Simulation summary

Within harmonic transition-state theory on RPBE//rev-vdW-DF2, COOH* dissociation to CO$_{2}$* + H* on O/Mo(110) with 10.7 O atoms/nm² (surface cell area 1.12 nm²) (remark: the layer has a lower arrangement that the search missed; the barrier may be far too high, as the path may not begin at the reactant's lowest pose; the layer rearranges into a higher form than its reference, and a lower one may exist) is found to have a log₁₀ of the forward rate constant k$_{f}$ (s⁻¹) at 200 °C of -5.8, a log₁₀ of the forward rate constant k$_{f}$ (s⁻¹) at 300 °C of -2.5 and a log₁₀ of the forward rate constant k$_{f}$ (s⁻¹) at 400 °C of -0.2.
Within harmonic transition-state theory on r2SCAN+rVV10//rev-vdW-DF2, the reaction O2* → 2 O* on Ru(0001) precovered with 2.9 C2H5 per nm² (1.02 nm² cell) (remark: the same calculation in rev-vdW-DF2 missed its lab check on clean surfaces' barriers; an adsorbed state may be short-lived; it may split as it lands; the layer rearranges into a higher form than its reference, and a lower one may exist; the search may have missed a lower arrangement of the layer; no saddle, as the path falls straight to the products) is found to have a log₁₀ of the forward rate constant k$_{f}$ (s⁻¹) at 200 °C of 10.2, a log₁₀ of the forward rate constant k$_{f}$ (s⁻¹) at 300 °C of 10.8 and a log₁₀ of the forward rate constant k$_{f}$ (s⁻¹) at 400 °C of 11.2.